4H-silicon carbide, Mo(i) defect by r2SCAN → distance from the Mo atom to its nearest neighbour, C (charge +4) 1.85 Å, distance from the Mo atom to its nearest neighbour, C (charge +1) 2.19 Å, distance from the Mo atom to its nearest neighbour, Si (charge 0) 2.21 Å